DFT results

an YCoAl₂(001) slab (Cmcm, No. 63) (3.5 Å thick film) was studied in WC, where its E_vac − EF equals 3.41 eV.